Formula  Symmetry  Case  Theory  Remark  Result
monoclinic HfPtS2Se2  Pm  -  r²SCAN+rVV10  -  V/N 21.9 Å^3/atom
tetragonal Cu2OSe  P-4m2  -  r2SCAN  -  DOS near EF (about ±0.2 eV) 0.434 states/eV per atom; mean Fermi speed 4.645 10⁵ m/s
cubic AlBiO6Sr2  Fm-3m  on the lattice of Sr2AlTaO6  LDA  -  computed E_gap 0.51 eV
Pb2SbTaO6  P4/mmm  on the lattice of Ba2SbTaO6  SCAN  -  DOS near EF (about ±0.2 eV) 0.177 states/eV per atom
tetragonal Be2GeLi2S  P4mm  -  LDA  -  mh* (harmonic average over directions) 0.529 m0
TiSnS4  -  sheet, +2.4% biaxial strain in its plane  r2SCAN  -  ionization potential (IP) 6.93 eV
trigonal S4SnV  P3m1  -  LDA  -  largest local magnetic moment (spin contribution) 1.014 Bohr magnetons
rhombohedral Al2Co2Cu  R-3m  -2.4% biaxial strain in the (0001) plane  PBEsol  -  computed E_gap 0.00 eV
monoclinic STe5Zn6  Cm  +2% biaxial strain in the (010) plane  HSE06@PBE  -  computed E_gap 1.36 eV
monoclinic ordered SnS1.25Se0.5Te0.25  Cm  +0.75% biaxial strain in the (001) plane  LDA  -  computed E_gap 0.00 eV
rhombohedral ordered Hf0.4Ti0.6N  R-3m  +2% biaxial strain in the (0001) plane  PBE  -  DOS near EF (about ±0.2 eV) 0.403 states/eV per atom; total energy per atom referenced to zero strain 12.34 meV per atom; average in-plane stress (tensile positive) 9.384 GPa
rhombohedral Co3Li2MnO8  R3m  -  PBE  doubtful  E_form -1.38 eV per atom